an isolated pair of neutral Li and Ga atoms (lowest electronic state found, relative to the separate atoms) was studied in scalar-relativistic Hartree-Fock (remark: not checked against measurements), where its interaction energy (2.2 Å apart) equals 0.016 eV.
an isolated system of one neutral vanadium atom and one neutral selenium atom (lowest-energy state found, with respect to the isolated atoms) was studied in scalar-relativistic r2SCAN (remark: not checked against measurements), where its interaction energy (0.6 Å apart) equals 727.3 eV, its interaction energy (0.7 Å apart) equals 441.9 eV and its interaction energy (0.8 Å apart) equals 278.2 eV.
Within scalar-relativistic PBE0, an isolated system of one neutral fluorine atom and one neutral manganese atom (lowest-energy state found, with respect to the isolated atoms) (remark: not checked against measurements) is found to have an interaction energy (0.9 Å apart) of 48.47 eV, an interaction energy (1 Å apart) of 29.49 eV, an interaction energy (1.1 Å apart) of 16.67 eV, an interaction energy (1.2 Å apart) of 7.768 eV, an interaction energy (1.3 Å apart) of 2.337 eV and an interaction energy (1.4 Å apart) of -0.859 eV.
an isolated pair of neutral H and Fe atoms (lowest electronic state found, relative to the separate atoms) was studied in scalar-relativistic r2SCAN (remark: not checked against measurements), where its interaction energy (0.05 Å apart) equals 5223.8 eV, its interaction energy (0.07 Å apart) equals 3308.9 eV, its interaction energy (0.1 Å apart) equals 1961.2 eV, its interaction energy (0.125 Å apart) equals 1385.4 eV, its interaction energy (0.15 Å apart) equals 1029.1 eV and its interaction energy (0.2 Å apart) equals 618.8 eV.
Within scalar-relativistic Hartree-Fock, an isolated system of one neutral tin atom and one neutral gold atom (lowest-energy state found, with respect to the isolated atoms) (remark: not checked against measurements) is found to have an interaction energy (0.9 Å apart) of 517.1 eV, an interaction energy (1 Å apart) of 330.4 eV, an interaction energy (1.1 Å apart) of 214.7 eV, an interaction energy (1.2 Å apart) of 141.1 eV, an interaction energy (1.3 Å apart) of 91.48 eV and an interaction energy (1.4 Å apart) of 59.19 eV.
an isolated pair of neutral Te and Au atoms (lowest electronic state found, relative to the separate atoms) was studied in scalar-relativistic ωB97M-V (remark: not checked against measurements), where its interaction energy (1.5 Å apart) equals 35.88 eV, its interaction energy (1.6 Å apart) equals 22.13 eV, its interaction energy (1.8 Å apart) equals 7.266 eV, its interaction energy (2 Å apart) equals 0.990 eV, its interaction energy (2.2 Å apart) equals -1.464 eV and its interaction energy (2.4 Å apart) equals -2.205 eV.
an isolated system of one neutral vanadium atom and one neutral copper atom (lowest-energy state found, with respect to the isolated atoms) was studied in scalar-relativistic Hartree-Fock (remark: not checked against measurements), where its interaction energy (1.1 Å apart) equals 49.30 eV, its interaction energy (1.2 Å apart) equals 32.40 eV, its interaction energy (1.3 Å apart) equals 21.84 eV, its interaction energy (1.4 Å apart) equals 15.04 eV, its interaction energy (1.5 Å apart) equals 10.55 eV and its interaction energy (1.6 Å apart) equals 7.423 eV.
an isolated neutral H–H atom pair (lowest-energy state found, with respect to the isolated atoms) was studied in scalar-relativistic CCSD(T) (remark: not checked against measurements), where its interaction energy (0.05 Å apart) equals 237.1 eV, its interaction energy (0.07 Å apart) equals 155.4 eV, its interaction energy (0.1 Å apart) equals 94.82 eV, its interaction energy (0.125 Å apart) equals 67.10 eV, its interaction energy (0.15 Å apart) equals 49.05 eV and its interaction energy (0.2 Å apart) equals 27.44 eV.
an isolated system of one neutral bromine atom and one neutral yttrium atom (lowest-energy state found, with respect to the isolated atoms) was studied in scalar-relativistic CCSD(T) (remark: not checked against measurements), where its interaction energy (0.35 Å apart) equals 5848.7 eV, its interaction energy (0.4 Å apart) equals 4050.9 eV, its interaction energy (0.45 Å apart) equals 2925.9 eV, its interaction energy (0.5 Å apart) equals 2177.3 eV, its interaction energy (0.6 Å apart) equals 1161.7 eV and its interaction energy (0.7 Å apart) equals 670.5 eV.
an isolated pair of neutral Co atoms (lowest electronic state found, relative to the separate atoms) was studied in scalar-relativistic LDA (remark: not checked against measurements), where its interaction energy (0.25 Å apart) equals 7803.5 eV, its interaction energy (0.3 Å apart) equals 5034.4 eV, its interaction energy (0.35 Å apart) equals 3426.6 eV, its interaction energy (0.4 Å apart) equals 2410.5 eV, its interaction energy (0.45 Å apart) equals 1650.0 eV and its interaction energy (0.5 Å apart) equals 1146.0 eV.
Within scalar-relativistic LDA, an isolated pair of neutral Li and Ge atoms (lowest electronic state found, relative to the separate atoms) (remark: not checked against measurements) is found to have an interaction energy (0.07 Å apart) of 11629.8 eV, an interaction energy (0.1 Å apart) of 6804.9 eV, an interaction energy (0.125 Å apart) of 4739.6 eV, an interaction energy (0.15 Å apart) of 3445.5 eV, an interaction energy (0.2 Å apart) of 1964.7 eV and an interaction energy (0.25 Å apart) of 1208.2 eV.
Within scalar-relativistic r2SCAN, an isolated pair of neutral O and F atoms (lowest electronic state found, relative to the separate atoms) (remark: not checked against measurements) is found to have an interaction energy (0.07 Å apart) of 9408.6 eV, an interaction energy (0.1 Å apart) of 5602.2 eV, an interaction energy (0.125 Å apart) of 3926.3 eV, an interaction energy (0.15 Å apart) of 2879.6 eV, an interaction energy (0.2 Å apart) of 1715.5 eV and an interaction energy (0.25 Å apart) of 1126.3 eV.
Within scalar-relativistic Hartree-Fock, an isolated system of one neutral potassium atom and one neutral vanadium atom (lowest-energy state found, with respect to the isolated atoms) (remark: not checked against measurements) is found to have an interaction energy (1.8 Å apart) of 6.109 eV, an interaction energy (2 Å apart) of 3.716 eV, an interaction energy (2.2 Å apart) of 2.463 eV, an interaction energy (2.4 Å apart) of 1.674 eV and an interaction energy (2.6 Å apart) of 1.169 eV.
an isolated system of one neutral ruthenium atom and one neutral iridium atom (lowest-energy state found, with respect to the isolated atoms) was studied in scalar-relativistic Hartree-Fock (remark: not checked against measurements; lacks spin-orbit coupling, which matters here), where its interaction energy (1.8 Å apart) equals 6.478 eV and its interaction energy (2 Å apart) equals 2.505 eV.
Within scalar-relativistic ωB97M-V, an isolated system of one neutral nickel atom and one neutral cesium atom (lowest-energy state found, with respect to the isolated atoms) (remark: not checked against measurements) is found to have an interaction energy (0.7 Å apart) of 711.3 eV, an interaction energy (0.8 Å apart) of 426.8 eV, an interaction energy (0.9 Å apart) of 255.9 eV, an interaction energy (1 Å apart) of 155.0 eV, an interaction energy (1.1 Å apart) of 95.50 eV and an interaction energy (1.2 Å apart) of 59.70 eV.
an isolated system of one neutral sulfur atom and one neutral mercury atom (lowest-energy state found, with respect to the isolated atoms) was studied in scalar-relativistic MP2 (remark: not checked against measurements; less sure, as one determinant describes the pair poorly), where its interaction energy (0.6 Å apart) equals 1026.6 eV.
an isolated pair of neutral Li and Ir atoms (lowest electronic state found, relative to the separate atoms) was studied in scalar-relativistic Hartree-Fock (remark: not checked against measurements; lacks spin-orbit coupling, which matters here), where its interaction energy (0.7 Å apart) equals 123.9 eV, its interaction energy (0.8 Å apart) equals 75.05 eV, its interaction energy (0.9 Å apart) equals 46.15 eV, its interaction energy (1 Å apart) equals 28.95 eV, its interaction energy (1.1 Å apart) equals 18.80 eV and its interaction energy (1.2 Å apart) equals 12.43 eV.
Within scalar-relativistic ωB97M-V, an isolated system of one neutral nitrogen atom and one neutral niobium atom (lowest-energy state found, with respect to the isolated atoms) (remark: not checked against measurements) is found to have an interaction energy (0.15 Å apart) of 9481.2 eV, an interaction energy (0.2 Å apart) of 5566.7 eV, an interaction energy (0.25 Å apart) of 3563.9 eV, an interaction energy (0.3 Å apart) of 2348.7 eV, an interaction energy (0.35 Å apart) of 1598.3 eV and an interaction energy (0.4 Å apart) of 1123.6 eV.
Within scalar-relativistic r2SCAN, an isolated system of one neutral neon atom and one neutral osmium atom (lowest-energy state found, with respect to the isolated atoms) (remark: not checked against measurements) is found to have an interaction energy (0.6 Å apart) of 605.3 eV, an interaction energy (0.7 Å apart) of 343.2 eV and an interaction energy (0.8 Å apart) of 205.5 eV.
an isolated system of one neutral calcium atom and one neutral bromine atom (lowest-energy state found, with respect to the isolated atoms) was studied in scalar-relativistic MP2 (remark: not checked against measurements), where its interaction energy (0.9 Å apart) equals 193.7 eV, its interaction energy (1 Å apart) equals 128.4 eV, its interaction energy (1.1 Å apart) equals 85.99 eV, its interaction energy (1.3 Å apart) equals 40.89 eV, its interaction energy (1.4 Å apart) equals 28.44 eV and its interaction energy (1.5 Å apart) equals 19.03 eV.
Within scalar-relativistic LDA, an isolated pair of neutral Na and Co atoms (lowest electronic state found, relative to the separate atoms) (remark: not checked against measurements) is found to have an interaction energy (1 Å apart) of 45.14 eV, an interaction energy (1.1 Å apart) of 27.12 eV, an interaction energy (1.2 Å apart) of 16.42 eV, an interaction energy (1.3 Å apart) of 10.17 eV, an interaction energy (1.4 Å apart) of 6.257 eV and an interaction energy (1.5 Å apart) of 3.644 eV.
an isolated system of one neutral phosphorus atom and one neutral silver atom (lowest-energy state found, with respect to the isolated atoms) was studied in scalar-relativistic PBE0 (remark: not checked against measurements), where its interaction energy (2 Å apart) equals -0.961 eV and its interaction energy (2.2 Å apart) equals -1.617 eV.
an isolated system of one neutral calcium atom and one neutral gold atom (lowest-energy state found, with respect to the isolated atoms) was studied in scalar-relativistic ωB97M-V (remark: not checked against measurements), where its interaction energy (0.7 Å apart) equals 696.0 eV, its interaction energy (0.8 Å apart) equals 410.9 eV, its interaction energy (0.9 Å apart) equals 250.4 eV, its interaction energy (1 Å apart) equals 157.3 eV, its interaction energy (1.1 Å apart) equals 100.9 eV and its interaction energy (1.2 Å apart) equals 65.34 eV.
Within scalar-relativistic LDA, an isolated system of one neutral oxygen atom and one neutral iridium atom (lowest-energy state found, with respect to the isolated atoms) (remark: not checked against measurements; lacks spin-orbit coupling, which matters here) is found to have an interaction energy (0.8 Å apart) of 147.2 eV, an interaction energy (0.9 Å apart) of 81.30 eV, an interaction energy (1 Å apart) of 43.53 eV, an interaction energy (1.1 Å apart) of 21.12 eV, an interaction energy (1.2 Å apart) of 7.717 eV and an interaction energy (1.3 Å apart) of -0.091 eV.
Within scalar-relativistic PBE0, an isolated system of one neutral cobalt atom and one neutral lutetium atom (lowest-energy state found, with respect to the isolated atoms) (remark: not checked against measurements) is found to have an interaction energy (0.7 Å apart) of 667.2 eV, an interaction energy (0.8 Å apart) of 366.7 eV, an interaction energy (0.9 Å apart) of 207.6 eV, an interaction energy (1 Å apart) of 120.6 eV, an interaction energy (1.1 Å apart) of 70.72 eV and an interaction energy (1.2 Å apart) of 41.00 eV.
an isolated system of one neutral tin atom and one neutral xenon atom (lowest-energy state found, with respect to the isolated atoms) was studied in scalar-relativistic LDA (remark: not checked against measurements), where its interaction energy (0.8 Å apart) equals 764.7 eV, its interaction energy (0.9 Å apart) equals 487.4 eV, its interaction energy (1 Å apart) equals 311.7 eV, its interaction energy (1.1 Å apart) equals 203.3 eV, its interaction energy (1.2 Å apart) equals 136.0 eV and its interaction energy (1.3 Å apart) equals 93.05 eV.
Within scalar-relativistic ωB97M-V, an isolated system of one neutral potassium atom and one neutral technetium atom (lowest-energy state found, with respect to the isolated atoms) (remark: not checked against measurements) is found to have an interaction energy (0.6 Å apart) of 842.3 eV, an interaction energy (0.7 Å apart) of 510.8 eV, an interaction energy (0.8 Å apart) of 308.7 eV, an interaction energy (0.9 Å apart) of 187.6 eV, an interaction energy (1 Å apart) of 118.7 eV and an interaction energy (1.1 Å apart) of 77.12 eV.
Within scalar-relativistic CCSD(T), an isolated system of one neutral yttrium atom and one neutral hafnium atom (lowest-energy state found, with respect to the isolated atoms) (remark: not checked against measurements; lacks spin-orbit coupling, which matters here) is found to have an interaction energy (1.8 Å apart) of 5.817 eV and an interaction energy (2.4 Å apart) of -1.062 eV.
Within scalar-relativistic r2SCAN, an isolated system of one neutral ruthenium atom and one neutral thallium atom (lowest-energy state found, with respect to the isolated atoms) (remark: not checked against measurements; lacks spin-orbit coupling, which matters here) is found to have an interaction energy (1.8 Å apart) of 8.390 eV, an interaction energy (2 Å apart) of 2.005 eV, an interaction energy (2.2 Å apart) of -0.576 eV and an interaction energy (2.4 Å apart) of -1.432 eV.
Within scalar-relativistic MP2, an isolated pair of neutral Pt and Pb atoms (lowest electronic state found, relative to the separate atoms) (remark: not checked against measurements) is found to have an interaction energy (0.45 Å apart) of 8296.0 eV, an interaction energy (0.9 Å apart) of 618.2 eV, an interaction energy (1 Å apart) of 388.7 eV and an interaction energy (1.1 Å apart) of 248.9 eV.
an isolated system of one neutral rubidium atom and one neutral platinum atom (lowest-energy state found, with respect to the isolated atoms) was studied in scalar-relativistic Hartree-Fock (remark: not checked against measurements; lacks spin-orbit coupling, which matters here), where its interaction energy (1.8 Å apart) equals 6.633 eV, its interaction energy (2 Å apart) equals 2.780 eV and its interaction energy (2.2 Å apart) equals 1.274 eV.
an isolated system of one neutral phosphorus atom and one neutral vanadium atom (lowest-energy state found, with respect to the isolated atoms) was studied in scalar-relativistic Hartree-Fock (remark: not checked against measurements), where its interaction energy (1.6 Å apart) equals 6.512 eV, its interaction energy (1.8 Å apart) equals 2.616 eV and its interaction energy (2 Å apart) equals 0.727 eV.